GGA-PBEsol predicts that Ni6SbSe2 (space group I4mm) has a density of electronic states g(E) within roughly 0.2 eV on either side of the Fermi level of 0.814 states/eV per atom.

LAK gives MoMn (space group #221) a density of electronic states g(E) within roughly 0.2 eV on either side of the Fermi level of 0.965 states/eV per atom and a mean magnitude of the group velocity on the Fermi surface of 4.768 10⁵ m/s.

PBE+D3(BJ) gives VSnSe4 (space group P-3m1) a density of electronic states g(E) within roughly 0.2 eV on either side of the Fermi level of 0.432 states/eV per atom, a spin polarization near the Fermi level of 69.43 % and a maximum site-projected spin moment of 1.250 Bohr magnetons.

GGA-PBEsol predicts that HfZr2VN4 (space group #99) (under biaxial strain of +2% in the (001) plane) has a density of electronic states g(E) within roughly 0.2 eV on either side of the Fermi level of 0.527 states/eV per atom, a spin polarization near the Fermi level of 35.80 % and a maximum site-projected spin moment of 1.324 Bohr magnetons.

PBE+D3 gives Ga2PSb (space group P3m1) (+1% biaxial strain in the (0001) plane) a density of electronic states g(E) within roughly 0.2 eV on either side of the Fermi level of 0.057 states/eV per atom.

SCAN gives In3AlNSb3 (space group #25) (under biaxial strain of +1% in the (001) plane) a density of electronic states g(E) within roughly 0.2 eV on either side of the Fermi level of 0.150 states/eV per atom.

vdW-DF-cx gives hexagonal nickel monoselenide (under biaxial strain of -1% in the (11-20) plane) a density of electronic states g(E) within roughly 0.2 eV on either side of the Fermi level of 0.682 states/eV per atom, a ΔE vs. the undeformed cell of 1.575 meV atom⁻¹ and a half-trace of the in-plane stress tensor (compression negative) of -1.623 GPa.

WC gives GaAlAsP3 (space group #156) a density of electronic states g(E) within roughly 0.2 eV on either side of the Fermi level of 0.167 states/eV per atom.

AM05 predicts that 9R metallic lithium (space group #166) (uniaxially strained by +1% along [0001]) has a density of electronic states g(E) within roughly 0.2 eV on either side of the Fermi level of 0.494 states/eV per atom and a mean magnitude of the group velocity on the Fermi surface of 7.724 10⁵ m/s.

GGA-PBEsol predicts that Cu3Ni3In2Sb2 (space group Pmm2) has a density of electronic states g(E) within roughly 0.2 eV on either side of the Fermi level of 0.371 states/eV per atom.

GGA-PBE gives elemental potassium (space group #225) a density of electronic states g(E) within roughly 0.2 eV on either side of the Fermi level of 0.770 states/eV per atom, a mean magnitude of the group velocity on the Fermi surface of 8.085 10⁵ m/s and a structural energy difference ΔE relative to the bcc phase of -3.11 meV atom⁻¹.

GGA-PBEsol predicts that FeCo2Ni (space group #123) (under biaxial strain of -0.5% in the (100) plane) has a density of electronic states g(E) within roughly 0.2 eV on either side of the Fermi level of 0.918 states/eV per atom, a mean magnitude of the group velocity on the Fermi surface of 2.998 10⁵ m/s, a spin polarization near the Fermi level of -57.09 %, a maximum site-projected spin moment of 2.574 Bohr magnetons, a ΔE vs. the undeformed cell of 0.461 meV atom⁻¹ and a half-trace of the in-plane stress tensor (compression negative) of -1.193 GPa.

r2SCAN meta-GGA predicts that beta-tin Si (space group I41/amd) has a density of electronic states g(E) within roughly 0.2 eV on either side of the Fermi level of 0.334 states/eV per atom, a mean magnitude of the group velocity on the Fermi surface of 13.03 10⁵ m/s and an E − E(diamond structure) of 433.9 meV atom⁻¹.

SCAN predicts that TaPb2CGe2 (space group #156) (pressure: 1.5 GPa) has a density of electronic states g(E) within roughly 0.2 eV on either side of the Fermi level of 0.420 states/eV per atom.

GGA-PBE gives Co2CuAl (space group #123) a density of electronic states g(E) within roughly 0.2 eV on either side of the Fermi level of 1.250 states/eV per atom, a spin polarization near the Fermi level of -72.87 %, a Hill-averaged shear modulus GH of 76.94 GPa, a Hill Young's modulus EH of 201.0 GPa, a maximum site-projected spin moment of 0.663 Bohr magnetons and a directionally averaged bare plasma frequency of 4.263 eV.

GGA-PBEsol predicts that ZrWHf2N4 (space group #164) has a density of electronic states g(E) within roughly 0.2 eV on either side of the Fermi level of 0.444 states/eV per atom.